DFT results

hydroxylated monoclinic HfO2(-111), with 2.3 terminal OH and 2.3 bridging OH per nm², F atom (bonded to C, and to Hf of the surface) of intact adsorbed CH2F2, coverage 0.76 per nm²
functional: HSE06 ΔSCF on r²SCAN+rVV10 geometries
remark: not checked against measurements
F 1s XPS chemical shift referenced to the F atom bonded to C in the free CH2F2 molecule: -0.72 eV